DFT results

compound & symmetry & functional & result \\
\hline
NaInThCl$_{6}$ & P$\bar{3}$1c, no. 163 & r2SCAN+rVV10 & electrons per atom (filled shells, In 5s) 2.0; band centre from the valence band top (filled shells, In 5s) -1.79 eV; electrons per atom (filled shells, In 5p) 0.7; electrons per atom (filled shells, Th 6d) 2.0; electrons per atom (filled shells, Th 5f) 0.6; band centre from the valence band top (filled shells, Th 5f) -2.44 eV \\
RbScHBP$_{2}$O$_{9}$ & P$\bar{1}$, no. 2 & r2SCAN & electrons per atom (filled shells, Rb 4p) 6.0; band centre from the valence band top (filled shells, Rb 4p) -8.10 eV; electrons per atom (filled shells, Sc 3d) 1.1; band centre from the valence band top (filled shells, Sc 3d) -3.23 eV; electrons per atom (filled shells, H 1s) 0.3; band centre from the valence band top (filled shells, H 1s) -6.45 eV \\
C4H11NO2 & P21/c & r2SCAN+rVV10 & electrons per atom (filled shells, C 2p) 2.9; band centre from the valence band top (filled shells, C 2p) -4.75 eV; electrons per atom (filled shells, H 1s) 0.7; band centre from the valence band top (filled shells, H 1s) -5.49 eV; electrons per atom (filled shells, O 2p) 4.8; band centre from the valence band top (filled shells, O 2p) -3.43 eV \\
YMg$_{14}$Si & Amm2, no. 38 & r2SCAN & electrons per atom (filled shells, Y 4d) 3.0; band centre from the Fermi level (filled shells, Y 4d) -1.57 eV; electrons per atom (filled shells, Si 3p) 3.8; band centre from the Fermi level (filled shells, Si 3p) -2.64 eV \\